First-principles data

When neutral V_B in Ga2AlBAs4 (R3m, no. 160) (relative to the pure elements, supercell of 72 atoms) is calculated with HSE06 (remark: doubtful: it includes the strain energy of another functional's geometry), the defect formation enthalpy ΔH_f is 0.98 eV. When neutral V_Li in LiIO3 (P3, no. 143) (relative to the pure elements, supercell of 30 atoms) is calculated with PBEsol, the defect formation enthalpy ΔH_f is 4.79 eV. We ran rMS-RPBEl on neutral V_Ir (next to 8 Co and 4 Ni) in Ir2RhCo4Ni (P4/mmm, no. 123) (relative to the pure elements, supercell of 32 atoms) (remark: doubtful: it includes the strain energy of another functional's geometry) and found that its defect formation enthalpy ΔH_f is 1.74 eV. When neutral V_Hf (site 2 of 3) in Hf10Ge7 (P-31m, no. 162) (supercell size: 34 atoms, chemical potential limit: Ge-rich) is calculated with PET-MAD-S 1.6 (machine-learned potential), the defect formation enthalpy ΔH_f is 0.74 eV. We ran PET-OMAD-S (machine-learned potential) on a neutral C interstitial in La3ScSn12 (P4/mmm) (32-atom cell, from the pure elements) and found that its defect formation enthalpy ΔH_f is 2.11 eV. When neutral Pd_Si in SrMgPdSi2 (I-4m2, no. 119) (relative to the pure elements, supercell of 25 atoms) is calculated with TM (remark: doubtful: it includes the strain energy of another functional's geometry), the defect formation enthalpy ΔH_f is 0.50 eV. When neutral Ta_Mo in Ta7Mo (P2/m, no. 10) (supercell size: 32 atoms, chemical potential limit: Ta-rich) is calculated with r²SCAN+SOC (remark: doubtful: it includes the strain energy of another functional's geometry), the defect formation enthalpy ΔH_f is -0.07 eV. When neutral Te_i in Mo2S3Te (P2/m, no. 10) (relative to the pure elements, supercell of 24 atoms) is calculated with MACE-MPA-0 (machine-learned potential) (remark: doubtful: it includes the strain energy of another functional's geometry), the defect formation enthalpy ΔH_f is 2.62 eV. We ran HSE06 on neutral N_i in NbIn (I4/mmm, no. 139) (supercell size: 24 atoms, chemical potential limit: Nb-rich) (remark: doubtful: it includes the strain energy of another functional's geometry) and found that its defect formation enthalpy ΔH_f is -0.86 eV. We ran rev-vdW-DF2 on a neutral Hf vacancy (site 1 of 2) in Hf2Nb2TiC5 (R3m) (40-atom cell, from the pure elements) (remark: doubtful: it includes the strain energy of another functional's geometry) and found that its defect formation enthalpy ΔH_f is 7.98 eV. We ran r²SCAN+D3(BJ)-ATM on neutral V_Zn (next to 2 S and 2 Se) in Cd3Zn3S4Se2 (P-4m2, no. 115) (relative to the pure elements, supercell of 24 atoms) and found that its defect formation enthalpy ΔH_f is 4.21 eV. When neutral V_N (site 1 of 4) in Hf7ZrN8 (P-1, no. 2) (relative to the pure elements, supercell of 32 atoms) is calculated with r²SCAN+D3(BJ)-ATM (remark: doubtful: it includes the strain energy of another functional's geometry), the defect formation enthalpy ΔH_f is 3.42 eV. When a neutral Al-on-P antisite (site 2 of 4) in GaAl4P4As (Cm) (30-atom cell, from the pure elements) is calculated with HSE06 (remark: doubtful: it includes the strain energy of another functional's geometry), the defect formation enthalpy ΔH_f is 4.81 eV. When neutral V_In (site 2 of 4) in In2GaP2As (Pm, no. 6) (relative to the pure elements, supercell of 24 atoms) is calculated with LDA (remark: doubtful: it includes the strain energy of another functional's geometry), the defect formation enthalpy ΔH_f is 3.98 eV. We ran r²SCAN+SOC on neutral Zr_Si (site 4 of 4) in Zr3NbSi4C8 (Pm, no. 6) (relative to the pure elements, supercell of 32 atoms) and found that its defect formation enthalpy ΔH_f is -0.07 eV. When neutral Te_Ti in ZrTiTe4 (P2/m, no. 10) (relative to the pure elements, supercell of 24 atoms) is calculated with r²SCAN+D3(BJ), the defect formation enthalpy ΔH_f is 3.28 eV. When neutral V_Y (site 1 of 3) in LaY3O6 (R3, no. 146) (relative to the pure elements, supercell of 30 atoms) is calculated with r²SCAN+D3(BJ)-ATM, the defect formation enthalpy ΔH_f is 14.47 eV. We ran HSE06 on neutral V_O (site 6 of 6) in CdSnO2 (Pm, no. 6) (relative to the pure elements, supercell of 24 atoms) (remark: doubtful: it includes the strain energy of another functional's geometry) and found that its defect formation enthalpy ΔH_f is 2.83 eV. We ran SevenNet-l3i5 (machine-learned potential) on neutral He_i in Ti3WAl2 (P4/mmm, no. 123) (relative to the pure elements, supercell of 24 atoms) and found that its defect formation enthalpy ΔH_f is 0.63 eV. We ran optB88-vdW on neutral V_Ge (next to 3 Au) in Ba4Au5Ge3 (Cm, no. 8) (relative to the pure elements, supercell of 36 atoms) (remark: doubtful: it includes the strain energy of another functional's geometry) and found that its defect formation enthalpy ΔH_f is 1.47 eV. When neutral V_Pb (next to 3 Se and 3 Te) in Pb4SSeTe2 (R-3m, no. 166) (relative to the pure elements, supercell of 32 atoms) is calculated with HSE06 (remark: doubtful: it includes the strain energy of another functional's geometry), the defect formation enthalpy ΔH_f is 2.64 eV. We ran r²SCAN+rVV10 on neutral V_Mn in MnRh3Zn4 (P4/mmm, no. 123) (relative to the pure elements, supercell of 32 atoms) and found that its defect formation enthalpy ΔH_f is 0.90 eV. When neutral V_Co (next to 4 Fe, 5 Ni and 3 Pt) in Fe3Co2Pt3Ni4 (Pm, no. 6) (relative to the pure elements, supercell of 24 atoms) is calculated with MACE-MPA-0 (machine-learned potential), the defect formation enthalpy ΔH_f is 1.47 eV. We ran SOGGA on a neutral In-on-Ga antisite (site 2 of 3) in InGa5P6 (P2) (24-atom cell, from the pure elements) and found that its defect formation enthalpy ΔH_f is 0.54 eV. We ran TPSS on a neutral As-on-P antisite (site 1 of 2) in Al3BP2As2 (R3m) (32-atom cell, from the pure elements) (remark: doubtful: it includes the strain energy of another functional's geometry) and found that its defect formation enthalpy ΔH_f is 0.49 eV. We ran r²SCAN+SOC on a neutral In-on-Sc antisite in Sc3Ru2In3 (P31m) (24-atom cell, from the pure elements) and found that its defect formation enthalpy ΔH_f is 1.31 eV. We ran PBEsol on neutral V_Ag in NaAg3S2 (Fd-3m, no. 227) (relative to the pure elements, supercell of 24 atoms) and found that its defect formation enthalpy ΔH_f is 0.53 eV. We ran PBEsol on neutral Se_Te (site 1 of 4) in MgCd7Se4Te4 (P3m1, no. 156) (relative to the pure elements, supercell of 48 atoms) and found that its defect formation enthalpy ΔH_f is -0.41 eV. When a neutral Rh vacancy in a sheet of RhPoBr (36-atom cell, from the pure elements) is calculated with HSE06, the defect formation enthalpy ΔH_f is 2.27 eV. When neutral V_S (site 1 of 6) in NaYP2S6 (P-1, no. 2) (relative to the pure elements, supercell of 40 atoms) is calculated with r2SCAN, the defect formation enthalpy ΔH_f is 1.60 eV. We ran HSE06 on neutral V_Mg (site 2 of 2) in Mg2Cd3ZnSe6 (Cm, no. 8) (relative to the pure elements, supercell of 36 atoms) (remark: doubtful: it includes the strain energy of another functional's geometry) and found that its defect formation enthalpy ΔH_f is 5.77 eV. We ran MACE-MPA-0 (machine-learned potential) on neutral Ti_Ga (next to 1 Cu, 3 Ga and 7 Ti) in Ti3CuGa3 (C2/m, no. 12) (relative to the pure elements, supercell of 42 atoms) and found that its defect formation enthalpy ΔH_f is 1.20 eV.